Within PBEsol on HSE06 bands+SOC, WSSe (space group R3m) (+0.5% (0001) biaxial strain) is found to have an out-of-plane component of the electron mobility μn under in-plane strain (300 K) of 479.7 cm²/(V s), an isotropically averaged hole mobility (T = 300 K) of 428.6 cm²/(V s), an average μh in the strain plane at room temperature of 522.1 cm²/(V s) and a hole mobility perpendicular to the strained plane at room temperature of 241.6 cm²/(V s).